Computed values

According to transition-state theory on optB88-vdW//r²SCAN+rVV10, the reaction [C6H5O3P]H* + Ru(EtCp)2 → [C6H5O3P]Ru(EtCp)* + EtCpH (Ru(EtCp)2 = bis(ethylcyclopentadienyl)ruthenium) at a full inhibitor layer of phenylphosphonic acid (bound by PhPO3H2 + OH* → PC6H6O3* + H2O; 3.4 per nm²), less one molecule per cell, on a-SiO2 (4.1 OH/nm²) (1.45 nm² cell, gas at 10 Pa) (remark: not checked against measurements; an unconfirmed saddle; one patch of a glass that a learned potential made; the slab has a lower form; with estimated vibrations) has a log10 k_fwd (k_fwd in s⁻¹, adsorbed reactant) at 250 °C of -11.0.

At the transition-state theory on optB88-vdW//r²SCAN+rVV10 level, the reaction [C5H9O2]* + Mo(CO)6 → [C5H9O2]Mo(CO)5* + CO at a full inhibitor layer of pivalic acid (bound by tBuCOOH → C5H9O2* + ½ H2; 3.9 per nm²), less one molecule per cell, on clean TiN(100) (1.78 nm² cell, gas at 10 Pa) (remark: not checked against measurements; from a constrained structure, not a true saddle; its electronic state is in doubt; with estimated vibrations) shows a log10 k_fwd (k_fwd in s⁻¹, adsorbed reactant) at 250 °C of -34.9.

According to r²SCAN+rVV10, the reaction O-H* + Hf(MeCp)2Me(OMe) → O-Hf(MeCp)2Me* + MeOH (Hf(MeCp)2Me(OMe) = methoxo(methyl)bis(methylcyclopentadienyl)hafnium) at a full inhibitor layer of ethanol (bound by EtOH + OH* → C2H5O* + H2O; 5.9 per nm²), less one molecule per cell, on a-HfO2 (6.7 OH/nm²) (1.19 nm² cell) (remark: a spectator ligand has slipped on or left its metal; one patch of a glass that a learned potential made) has a TS H···O distance, shorter reacting contact of 1.14 angstrom, a longer active H-O distance in the transition state of 1.25 angstrom, a TS Hf···O distance, shorter reacting contact of 2.17 angstrom and a longer active Hf-O distance in the transition state of 2.29 angstrom.

According to transition-state theory on r²SCAN+rVV10, bis(ethylcyclopentadienyl)ruthenium adsorbed on a full inhibitor layer of CF3C2H4SH (bound by CF3C2H4SH → C3H4SF3* + ½ H2; 5.7 per nm²), less one molecule per cell, on bare Ru(0001) (1.57 nm² cell) (remark: not checked against measurements; the reference layer relaxed to a lower form; with estimated vibrations) has an activation energy for molecular desorption from the Arrhenius equation at 250 °C of 0.67 eV, a base-10 logarithm of the Arrhenius A factor for non-dissociative desorption in s⁻¹ at 250 °C of 18.2, a log10 of the first-order rate constant for molecular desorption in s⁻¹ at 150 °C of 10.2, a log10 of the first-order rate constant for molecular desorption in s⁻¹ at 250 °C of 11.7 and a log10 of the first-order rate constant for molecular desorption in s⁻¹ at 350 °C of 12.8.